Formula & Space group & Case & Functional & Remark & Result & experiment \\
\hline
BeZnS$_{2}$ & P-4m2, No. 115 & +3% uniaxial strain along [001], other dimensions held & PET-OMat-S (machine-learned potential) & - & energy relative to the unstrained cell 5.842 meV/atom; uniaxial stress, positive in tension 3.601 GPa & - \\
Ti6TaMoGe4 & C2/m & - & r2SCAN & - & lowest optical phonon at the zone centre (negative if imaginary) 97.90 cm⁻¹ & - \\
MoCo & P4/mmm, No. 123 & +1% biaxial strain in the (001) plane & BEEF-vdW & - & lowest optical phonon at the zone centre (negative if imaginary) 171.1 cm⁻¹ & - \\
Ru$_{2}$IrSi$_{3}$ & P4/mmm, No. 123 & - & rev-vdW-DF2 & - & formation energy -0.47 eV per atom & - \\
Na4H2O2BrCl & Pm & -3% uniaxial strain along [010] & HSE06 & - & longest distance from O to its first shell of neighbours 0.962 Å; mean transverse strain 0.944 % & - \\
InGaAlSb$_{3}$ & Cm, No. 8 & - & PBEsol & - & volume 30.7 Å³ per atom & - \\
Rb$_{2}$LuGaBr$_{5}$Cl & P1, No. 1 & - & PBEsol & doubtful & volume 34.0 Å³ per atom & - \\
CsScTe$_{2}$ & P6$_{3}$/mmc, No. 194 & - & MACE-MPA-0 (machine-learned potential) & - & elastic constant C44 16.10 GPa; Poisson's ratio (Hill average) 0.263; longitudinal speed of sound in a polycrystal 3.150 km/s; transverse speed of sound in a polycrystal 1.785 km/s; elastic Debye temperature 178.1 K & - \\
Hf$_{2}$Zr$_{2}$O & P4/mmm, No. 123 & - & PBEsol & - & formation energy -1.13 eV per atom & - \\
C & Fd-3m, No. 227 & +1.5% shear strain between [110] and [001] & HSE06+BSE & - & refractive index at 589 nm with excitons 2.520 & unstrained C (diamond, Fd-3m): refractive index = 2.417 (average index) \\
TaPt & Pmma, No. 51 & +2% uniaxial strain along [001], other dimensions held & HSE06 & - & density of states within about 0.2 eV of the Fermi level 0.642 states/eV per atom; mean Fermi velocity 4.620 10⁵ m/s; energy relative to the unstrained cell 8.798 meV/atom; uniaxial stress, positive in tension 8.419 GPa & - \\
ZrGeO$_{4}$ & Cmmm, No. 65 & - & GAM & - & static dielectric constant 35.7 & - \\
MgCdSi$_{2}$SbAs$_{3}$ & P1, No. 1 & - & HSE06 & - & computed band gap 1.47 eV & - \\
HfZrMo3Cr & R3m & - & PBEsol & - & density of states within about 0.4 eV of the Fermi level 0.666 states/eV per atom; highest zone-centre vibration of the computed cell 344.5 cm⁻¹; energy of mixing from Hf2Mo3Cr and Zr2Mo3Cr in the R-3m structure -0.483 meV/atom & - \\
Ti$_{3}$Zn$_{2}$Al & P4/mmm, No. 123 & - & HSE06 & - & computed band gap 0.00 eV & - \\
ZrTiS$_{4}$Br$_{3}$Cl & P1, No. 1 & - & LDA & doubtful: it includes the strain energy of another functional's geometry & energy of mixing from Zr2S4Br3Cl and Ti2S4Br3Cl in the P1 structure 5.258 meV/atom & - \\
FePb$_{2}$ & Fmmm, No. 69 & - & vdW-DF-cx & - & density of states within about 0.4 eV of the Fermi level 0.793 states/eV per atom; largest spin moment on one atom 2.267 μB & - \\
KClF$_{6}$ & R-3, No. 148 & - & r2SCAN & - & hole mass (harmonic mean over directions) 4.074 m_e & - \\
Ba$_{2}$NbS$_{2}$Se$_{2}$ & I4/mmm, No. 139 & - & PET-OMat-S (machine-learned potential) & without LO-TO splitting & highest zone-center phonon 342 cm⁻¹ & - \\
RbMg$_{4}$PAs$_{2}$ & P4/mmm, No. 123 & - & GW (G0W0 from HSE06) & - & computed band gap 2.18 eV & - \\
Ba$_{3}$SiO & Imma, No. 74 & - & PBEsol & - & formation energy -1.30 eV per atom & - \\
Na2MoBr6 & R-3 & - & HSE06 & doubtful: it includes the strain energy of another functional's geometry & formation energy -1.17 eV per atom & - \\
WTiMo2Te8 & Pmm2 & - & r2SCAN+rVV10 & - & longest distance from W to its first shell of neighbours 2.730 Å & - \\
Li$_{3}$VSe$_{4}$ & P-43m, No. 215 & - & M11-L & - & electron effective mass 3.12 electron masses & - \\
B$_{2}$Al$_{2}$PAs$_{3}$ & Cm, No. 8 & - & r2SCAN & without LO-TO splitting & highest zone-center phonon 659 cm⁻¹ & - \\
Rh2Ni3 & I4/mmm & - & r2SCAN+rVV10 & doubtful: it includes the strain energy of another functional's geometry & formation energy 0.03 eV per atom & - \\
RbBaBi & P4/nmm, No. 129 & - & r2SCAN & - & lowest optical phonon at the zone centre (negative if imaginary) 41.68 cm⁻¹; mean lattice thermal conductivity at 300 K 1.120 W/(m K); lattice thermal conductivity across the c axis at 300 K 1.241 W/(m K); lattice thermal conductivity along the c axis at 300 K 0.878 W/(m K); mean lattice thermal conductivity at 300 K with a single isotope of each element 1.122 W/(m K) & - \\
Ba2SiO4 & Fddd & - & LDA & doubtful: it includes the strain energy of another functional's geometry & formation energy -3.29 eV per atom & Ba2SiO4 (Pnma): formation enthalpy = -544.8 kcal/mol \\
MgRuGa & Pmmm, No. 47 & - & r2SCAN-L & - & computed band gap 0.00 eV & - \\
AgHg$_{2}$GaSeS$_{3}$ & Cm, No. 8 & - & r2SCAN & - & volume 24.5 Å³ per atom & - \\
SrSbAsO$_{6}$ & P312, No. 149 & - & optPBE-vdW & - & bulk modulus 102 GPa & - \\
SnSi$_{2}$Ge & Cm, No. 8 & - & HSE06 & - & volume 24.0 Å³ per atom & - \\